kesterite Ag2GeS4Zn (temperature: 900, bands: hse06, carriers: electrons, doping: 19) was studied in strained cells' stresses (r2SCAN), where its P-wave modulus M as provided to AMSET equals 90 GPa.